First-principles data

compound, symmetry, functional, remark, energy of mixing from Pb5Sn3S8 and Cd5Sn3S8 in the Pmm2 structure [meV/atom]
Cd4PbSn3S8, Pmm2, LDA, doubtful: it includes the strain energy of another functional's geometry, 4.359